Computed values

LDA gives Al3Ga2Sb5 in R3m (at 4 GPa) a volume of 26.5 Å³/atom.
WC gives hcp Au in P6_3/mmc a density of states within about 0.2 eV of the Fermi level of 0.303 states/eV per atom and a mean Fermi velocity of 12.85 10⁵ m/s.